Computed values

At the HSE06+BSE level, Na2SrPbBr6 (R3) shows a ground-state direct-exciton binding energy of 0.897 eV, a spectral position of the lowest-energy bright exciton of 4.005 eV and a real part of the complex refractive index at 589 nm with excitonic effects of 2.109.
According to HSE06+BSE, ZrSnO4 (C2/c) has a ground-state direct-exciton binding energy of 0.561 eV, a spectral position of the lowest-energy bright exciton of 4.615 eV and a real part of the complex refractive index at 589 nm with excitonic effects of 2.185.
At the HSE06+BSE level, double perovskite Cs2NaInCl6 shows a ground-state direct-exciton binding energy of 0.930 eV and a real part of the complex refractive index at 589 nm with excitonic effects of 1.847.
At the HSE06+BSE level, Li2LuO6I (R-3) (at 8 GPa) (remark: doubtful) shows a ground-state direct-exciton binding energy of 1.606 eV, a spectral position of the lowest-energy bright exciton of 4.571 eV and a real part of the complex refractive index at 589 nm with excitonic effects of 1.996.